Computed values

The H_{i} defect in monoclinic Cd2ZnTe3 in Cc, monoclinic (in the growth that favours it most) was studied in r²SCAN+rVV10 with HSE06 band edges, where its formation energy with the Fermi level at midgap equals 2.04 eV. A (1 0 0) slab of orthorhombic ScNbCo2Bi2 in Pmn21, orthorhombic (top layer ScNbCo2Bi2, then ScNbCo2Bi2) was studied in r2SCAN meta-GGA, where its surface energy per unit area equals 1.5 J m-2.